Simulation summary

## α-aluminium oxide, aluminum-site chromium (Cr$_{\mathrm{Al}}$), charge 0, spin 3/2, about C3 symmetry, nucleus: Al with 6 O at 1.85 to 1.98 Å, 3.53 Å from the atom with the most spin, mean of 3 alike
HSE06 hybrid DFT results
²⁷Al nuclear quadrupole coupling constant (NQCC): 2.24 MHz
asymmetry parameter of the electric-field-gradient (EFG) tensor: 0.82
net unpaired spin inside the atomic Voronoi polyhedron: 0.002 electrons
site-projected net spin of s character (PAW sphere): 0.001 electrons
p-orbital spin population in the atom's PAW sphere: 0.001 electrons